DFT results

tetragonal AgZn2GaSe4 (silver zinc gallium selenide) (#121) by r2SCAN shifted to the HSE06 gap => theoretical absorption onset relative to the band gap 0.07 eV, direct absorption edge (α = 10 μm⁻¹) 3.12 eV, coefficient of direct absorption for 589 nm light 3.2 per μm, photovoltaic efficiency limit of a 0.5 μm film from direct optical transitions 23.9 %
monoclinic LaRuO4F (#12) by r2SCAN shifted to the HSE06 gap => theoretical absorption onset relative to the band gap 0.19 eV, direct absorption edge (α = 10 μm⁻¹) 2.77 eV, coefficient of direct absorption for 589 nm light 0.00 per μm, photovoltaic efficiency limit of a 0.5 μm film from direct optical transitions 9.2 %
monoclinic Fe2MoO4 (iron molybdenum oxide) (#12) by r2SCAN+U shifted to the HSE06 gap => theoretical absorption onset relative to the band gap 0.04 eV, direct absorption edge (α = 10 μm⁻¹) 2.15 eV, coefficient of direct absorption for 589 nm light 8.2 per μm, photovoltaic efficiency limit of a 0.5 μm film from direct optical transitions 26.5 %
monoclinic Li3DyEr2Te6 (lithium dysprosium erbium telluride) (#12) by r2SCAN+rVV10 shifted to the HSE06 gap (remark: 4f levels left out) => theoretical absorption onset relative to the band gap 1.29 eV, direct absorption edge (α = 10 μm⁻¹) 2.95 eV, coefficient of direct absorption for 589 nm light 0.00 per μm, photovoltaic efficiency limit of a 0.5 μm film from direct optical transitions 3.1 %
AuNb(PO4)2 (C2/m) by r2SCAN shifted to the HSE06 gap => theoretical absorption onset relative to the band gap 0.14 eV, direct absorption edge (α = 10 μm⁻¹) 3.36 eV, coefficient of direct absorption for 589 nm light 0.00 per μm, photovoltaic efficiency limit of a 0.5 μm film from direct optical transitions 8.6 %
monoclinic Na3PuCl8 (sodium plutonium chloride) (#3) by r2SCAN+rVV10 shifted to the HSE06 gap => theoretical absorption onset relative to the band gap 0.18 eV, direct absorption edge (α = 10 μm⁻¹) 2.99 eV, coefficient of direct absorption for 589 nm light 0.00 per μm, photovoltaic efficiency limit of a 0.5 μm film from direct optical transitions 7.1 %
triclinic BaAgPb2F8 (barium silver lead fluoride) (#2) by r2SCAN shifted to the HSE06 gap => theoretical absorption onset relative to the band gap 0.03 eV, direct absorption edge (α = 10 μm⁻¹) 4.59 eV, coefficient of direct absorption for 589 nm light 0.00 per μm, photovoltaic efficiency limit of a 0.5 μm film from direct optical transitions 10.6 %
hexagonal ordered TiI1.5Br1.5 (#189) by r2SCAN+U+rVV10 shifted to the HSE06 gap => theoretical absorption onset relative to the band gap 0.11 eV, direct absorption edge (α = 10 μm⁻¹) 2.81 eV, coefficient of direct absorption for 589 nm light 0.00 per μm, photovoltaic efficiency limit of a 0.5 μm film from direct optical transitions 13.0 %
triclinic PdIBr4 (#2) by r2SCAN+rVV10 shifted to the HSE06 gap => theoretical absorption onset relative to the band gap 0.06 eV, direct absorption edge (α = 10 μm⁻¹) 2.02 eV, coefficient of direct absorption for 589 nm light 16 per μm, photovoltaic efficiency limit of a 0.5 μm film from direct optical transitions 30.0 %
monoclinic Zn2FeWO6 (zinc iron tungsten oxide) (#14) by r2SCAN+U shifted to the HSE06 gap => theoretical absorption onset relative to the band gap 0.18 eV, direct absorption edge (α = 10 μm⁻¹) 3.59 eV, coefficient of direct absorption for 589 nm light 0.00 per μm, photovoltaic efficiency limit of a 0.5 μm film from direct optical transitions 15.7 %
trigonal BiInWO6 (bismuth indium tungsten oxide) (#163) by r2SCAN shifted to the HSE06 gap => theoretical absorption onset relative to the band gap 0.86 eV, direct absorption edge (α = 10 μm⁻¹) 3.52 eV, coefficient of direct absorption for 589 nm light 0.00 per μm, photovoltaic efficiency limit of a 0.5 μm film from direct optical transitions 3.2 %
rhombohedral LiPaCSe (#166) by r2SCAN shifted to the HSE06 gap => theoretical absorption onset relative to the band gap 0.68 eV, direct absorption edge (α = 10 μm⁻¹) 1.82 eV, coefficient of direct absorption for 589 nm light 13 per μm, photovoltaic efficiency limit of a 0.5 μm film from direct optical transitions 18.1 %
Li2TlAlTe4 (I-4) by r2SCAN+rVV10 shifted to the HSE06 gap => theoretical absorption onset relative to the band gap 0.32 eV, direct absorption edge (α = 10 μm⁻¹) 2.19 eV, coefficient of direct absorption for 589 nm light 4.7 per μm, photovoltaic efficiency limit of a 0.5 μm film from direct optical transitions 18.5 %
BaBeAsH (P4/nmm) by r2SCAN shifted to the HSE06 gap => theoretical absorption onset relative to the band gap 0.35 eV, direct absorption edge (α = 10 μm⁻¹) 2.91 eV, coefficient of direct absorption for 589 nm light 2.1 per μm, photovoltaic efficiency limit of a 0.5 μm film from direct optical transitions 22.0 %
rhombohedral AgSbSeS (#160) by r2SCAN+rVV10 shifted to the HSE06 gap => theoretical absorption onset relative to the band gap 0.30 eV, direct absorption edge (α = 10 μm⁻¹) 2.11 eV, coefficient of direct absorption for 589 nm light 9.8 per μm, photovoltaic efficiency limit of a 0.5 μm film from direct optical transitions 19.6 %
monoclinic Ba2Ag5BiS6 (barium silver bismuth sulfide) (#12) by r2SCAN shifted to the HSE06 gap+SOC => theoretical absorption onset relative to the band gap 0.26 eV, direct absorption edge (α = 10 μm⁻¹) 2.45 eV, coefficient of direct absorption for 589 nm light 3.9 per μm, photovoltaic efficiency limit of a 0.5 μm film from direct optical transitions 22.7 %